amorphous InGaZnO$_{4}$ surface with an OH density of 6.9 nm⁻², reaction Hf(MeCp)2Me(OMe) → Hf(MeCp)2(OMe)* + Me* (with one of the surface's OH pulled off it and onto the Hf in the product's settled form, so that the unit has no bond to the surface; Hf(MeCp)2Me(OMe) = methoxo(methyl)bis(methylcyclopentadienyl)hafnium), 1.16 nm² of surface per supercell; rev-vdW-DF2//r2SCAN+rVV10 (remark: not checked against measurements; a product has no bond to the surface, and might desorb; one patch of a glass that a learned potential made; the slab has a lower form); ΔE$_{rxn}$ (separated reactants → adsorbed products, surface annealed) -2.30 eV